Computed values

Task: estimate the DFT (r2SCAN) result for C15 LaMg2 (Fd-3m, cubic).
Answer: formation energy from the elements -0.15 eV/atom